Calculated properties

r2SCAN+rVV10 run on free-standing (0001) film of 6 cation layers cut from hexagonal (P-3m1) La2O3, hkl in the 3.9 × 3.9 × 6.1 Å setting, 2×2 supercell, unpassivated, 2 Sr-substituted La sites and 1 O vacancy per 53 Å² cell, dopants in the second cation layer (remark: not checked against measurements) finished: effective coordination number averaged over Sr sites = 5.5, ⟨d_bond⟩ of Sr = 2.509 Å, average Bader effective charge of Sr = 1.55 e, distance between the two closest Sr atoms = 3.86 Å, shortest Sr–V_O distance = 2.43 Å, average change in bond vectors far from the dopants = 0.03 Å
r2SCAN+rVV10 run on freestanding (010)-oriented ZrO2 thin film 6 cation layers thick, cut from the ferroelectric orthorhombic Pca2_1 phase, polar axis [001], bare (2×1) slab, 1 Sr on Zr sites and 1 oxygen vacancy per 54 Å², dopants in the 2nd cation layer (remark: not checked against measurements) finished: effective coordination number averaged over Sr sites = 7.2, ⟨d_bond⟩ of Sr = 2.487 Å, average Bader effective charge of Sr = 1.60 e, shortest Sr–V_O distance = 2.19 Å, average change in bond vectors far from the dopants = 0.14 Å